Crystal; Case; Method; Remark; Rise of the departing fragment (at 14.95 fs) [Å]; Rise of the departing fragment (at 31.02 fs) [Å]; Rise of the departing fragment (at 51.93 fs) [Å]; Rise of the departing fragment (at 75.93 fs) [Å]; Rise of the departing fragment (at 111.93 fs) [Å]; Rise of the departing fragment (at 150.93 fs) [Å]
fluorinated wurtzite ZnO(0001), with 5.6 bridging F per nm²; recoil ejection of ZnF from the surface, outward-normal kick to the whole ZnF group incl. shared ligands, 3 Zn-O, 1 Zn-F and 2 F-Zn bonds to the surface, Zn 1.10 Å below the highest atom, 1.08 nm² cell, 0 K, one trajectory, 6.233 eV recoil, departing fragment = kicked atoms plus ligands that stayed on them, minus any that broke away; r²SCAN molecular dynamics; may be off, as the trajectory didn't conserve energy well; 0.55; 1.05; 1.56; 2.01; 2.53; 3.00